When LaMg2Ni (Cmcm) is calculated with r2SCAN, the percent change of axes for 1 percent of volume (a) is 0.34, the percent change of axes for 1 percent of volume (b) is 0.30 and the percent change of axes for 1 percent of volume (c) is 0.36.
When MnGa2 (No. 123) is calculated with r2SCAN, the percent change of axes for 1 percent of volume (a) is 0.40 and the percent change of axes for 1 percent of volume (c) is 0.21.
We ran r2SCAN on CuAl (Pmma) and found that its percent change of axes for 1 percent of volume (a) is 0.41, its percent change of axes for 1 percent of volume (b) is 0.24 and its percent change of axes for 1 percent of volume (c) is 0.35.
We ran r2SCAN on Zr5Al3C (No. 193) (remark: In frozen waves, with the same functional and other k-points, the mode nearest to the one at 51 cm⁻¹ lies at 23, so that frequency is doubtful) and found that its percent change of axes for 1 percent of volume (a) is 0.27 and its percent change of axes for 1 percent of volume (c) is 0.47.
When Ba4InSbO8 (No. 65) is calculated with r2SCAN, the percent change of axes for 1 percent of volume (a) is 0.36, the percent change of axes for 1 percent of volume (b) is 0.27 and the percent change of axes for 1 percent of volume (c) is 0.36.
We ran r2SCAN on AgTiF6 (No. 2) and found that its percent change of axes for 1 percent of volume (a) is 0.37, its percent change of axes for 1 percent of volume (b) is 0.70 and its percent change of axes for 1 percent of volume (c) is -0.03.
When tetragonal SrTiO3 is calculated with r2SCAN, the percent change of axes for 1 percent of volume (a) is 0.35 and the percent change of axes for 1 percent of volume (c) is 0.30.
We ran r2SCAN on SrAlGe (No. 187) and found that its percent change of axes for 1 percent of volume (a) is 0.23 and its percent change of axes for 1 percent of volume (c) is 0.55.
When BiSbF8 (No. 11) is calculated with r2SCAN+rVV10, the percent change of axes for 1 percent of volume (a) is 0.52, the percent change of axes for 1 percent of volume (b) is 0.33 and the percent change of axes for 1 percent of volume (c) is 0.17.
We ran r2SCAN on LaGa2Al2 (No. 139) and found that its percent change of axes for 1 percent of volume (a) is 0.34 and its percent change of axes for 1 percent of volume (c) is 0.33.
We ran r2SCAN+rVV10 on CaAg2SnS4 (No. 121) and found that its percent change of axes for 1 percent of volume (a) is -0.16 and its percent change of axes for 1 percent of volume (c) is 1.32.
We ran r2SCAN on TlPt2Se3 (No. 164) and found that its percent change of axes for 1 percent of volume (a) is 0.04 and its percent change of axes for 1 percent of volume (c) is 0.91.
We ran r2SCAN on chalcopyrite ZnGeN2 and found that its percent change of axes for 1 percent of volume (a) is 0.34 and its percent change of axes for 1 percent of volume (c) is 0.31.
We ran r2SCAN on ScV3O9 (No. 15) and found that its percent change of axes for 1 percent of volume (a) is 0.45, its percent change of axes for 1 percent of volume (b) is 0.14 and its percent change of axes for 1 percent of volume (c) is 0.46.
When Na5Sn2 (No. 166) is calculated with r2SCAN, the percent change of axes for 1 percent of volume (a) is 0.33 and the percent change of axes for 1 percent of volume (c) is 0.34.
We ran r2SCAN+rVV10 on ReBr3 (No. 166) and found that its percent change of axes for 1 percent of volume (a) is 0.08 and its percent change of axes for 1 percent of volume (c) is 0.85.
When Ba4Nb2O9 (No. 164) is calculated with r2SCAN, the percent change of axes for 1 percent of volume (a) is 0.27 and the percent change of axes for 1 percent of volume (c) is 0.46.
When 2H-WTe2 is calculated with r2SCAN+rVV10, the percent change of axes for 1 percent of volume (a) is 0.15 and the percent change of axes for 1 percent of volume (c) is 0.70.
We ran r2SCAN on SrPd (Cmcm) and found that its percent change of axes for 1 percent of volume (a) is 0.38, its percent change of axes for 1 percent of volume (b) is 0.34 and its percent change of axes for 1 percent of volume (c) is 0.27.
When Y4MnS7 (No. 8) is calculated with r2SCAN, the percent change of axes for 1 percent of volume (a) is 0.36, the percent change of axes for 1 percent of volume (b) is 0.27 and the percent change of axes for 1 percent of volume (c) is 0.35.
When BaTi2O5 (C2) is calculated with r2SCAN, the percent change of axes for 1 percent of volume (a) is 0.20, the percent change of axes for 1 percent of volume (b) is 0.23 and the percent change of axes for 1 percent of volume (c) is 0.55.